ZB InP, arsenic substitutional on indium (As_In), charge state 0 by DFT (r2SCAN) (remark: such values missed their lab check, which had only other elements; one k-point can split like atoms by about 0.3 eV) -> initial-state P 2p binding-energy shift from the perfect crystal (mean over 3 atoms 2.5 Å from the defect's centre, the lower in value of 2 sorts there) 0.17 eV, initial-state P 2p binding-energy shift from the perfect crystal (one atom 2.5 Å from the defect's centre, the higher in value of 2 sorts there) 0.28 eV, initial-state In 3d binding-energy shift from the perfect crystal (one atom 4.1 Å from the defect's centre) 0.04 eV, initial-state In 3d binding-energy shift from the perfect crystal (mean over 7 atoms 4.2 Å from the defect's centre, the lower in value of 2 sorts there) 0.01 eV, initial-state In 3d binding-energy shift from the perfect crystal (mean over 3 atoms 4.2 Å from the defect's centre, the higher in value of 2 sorts there) 0.06 eV